DFT (PBE) gives ZrVSi (space group I4/mmm) a formation energy of -0.75 eV per atom.
r2SCAN+U predicts that TlVCl<sub>3</sub> (space group Pnma, no. 62) has a volume of 25.5 Å³ per atom.
DFT (r2SCAN) gives TlCdVO<sub>4</sub> (space group P6<sub>3</sub>, no. 173) a formation energy of -1.86 eV per atom.
DFT (r2SCAN) predicts that ThFe<sub>2</sub>Si<sub>2</sub>C (space group P4/mmm, no. 123) has a volume of 14.0 Å³ per atom.
a learned potential, which relaxed it where DFT didn't gives BaAlF<sub>5</sub> (space group Pnma, no. 62) a volume, as a learned potential alone relaxes it of 14.49 Å³ per atom, a formation energy, as a learned potential alone relaxes it of -4.088 eV per atom and an energy above rivals, as a learned potential alone relaxes it of 18 meV per atom.
DFT (r2SCAN) predicts that ordered Cs<sub>0.5</sub>Na<sub>0.5</sub>Sn (space group I4<sub>1</sub>/acd, no. 142) has a density of 3.50 g/cm³, an energy above competing phases of 47 meV/atom and a cohesive energy of 2.38 eV/atom.
r2SCAN+rVV10 predicts that Eu<sub>2</sub>CrO<sub>4</sub> (space group I4/mmm, no. 139) has a net magnetic moment of 0.00 μB per atom.
r2SCANh gives InAlS<sub>3</sub> (space group R-3, no. 148) a volume of 19.5 Å³ per atom.
DFT (PBE) predicts that BaTaO<sub>2</sub>N (space group Pmma, no. 51) (ISPIN = 1) has a volume of 14.1 Å³ per atom.
r2SCAN+rVV10 predicts that YZnPSe (space group P6<sub>3</sub>mc, no. 186) has a volume of 22.5 Å³ per atom.
DFT (PBE) predicts that KCuZnTe<sub>2</sub> (space group I-4m2, no. 119) has a volume of 28.0 Å³ per atom.
PBEsol+U+V gives Ac<sub>2</sub>NiPdO<sub>6</sub> (space group R-3, no. 148) (element: Ni) a mean U by linear response of 8.64 eV, a mean V to the ligands by linear response of 0.95 eV and a d share of the valence-band top by PBEsol+U+V of 7 %.